Crystal; Space group; Case; Theory; Result
Ga2BAl3N6; No. 157; neutral aluminum-on-gallium antisite (Al(Ga)), 36-site supercell; AM05; "calculated largest energy gap near the Fermi level 3.544 eV; calculated energy separation between the highest filled and lowest empty states 3.544 eV"
(110) MgAg2 surface; No. 12; 11.9 Å thick film; PET-OMat-S (machine-learned potential); surface energy σ 0.84 J/m²